freestanding (111)-oriented Hf0.5Zr0.5O2 thin film 5 cation layers thick, cut from the ferroelectric orthorhombic Pca2_1 phase, c is the polar axis, cation planes alternate between Hf and Zr, added ion pairs (H⁺ on the negative surface, OH⁻ on the positive), 1 per 1×2 cell of 91 Å²
functional: r²SCAN+rVV10
remark: not checked against measurements
average M–O_2c bond length on the negative polar face: 1.99 Å
average net Bader charge of O with 2 cation neighbors at the P− surface: -1.26 e
average M–O_3c bond length on the negative polar face: 2.15 Å
average net Bader charge of O with 3 cation neighbors at the P− surface: -1.34 e
average M–O_4c bond length on the negative polar face: 2.19 Å
average net Bader charge of O with 4 cation neighbors at the P− surface: -1.33 e